DFT results

formula & symmetry & system & functional & remark & lowest plasmon energy for the most conductive or the average polarisation [eV] \\
\hline
SrYS$_2$ & Fd$\bar{3}$m, #227 & - & r2SCAN, for the best-conducting or the mean polarisation & - & 2.13 \\
CsCl-type ScCu & - & wavelength: 555, thickness: 10 & PBEsol, for the best-conducting or the mean polarisation & above a zero of ε1 at 2.34 eV that is too damped to count & 12.64 \\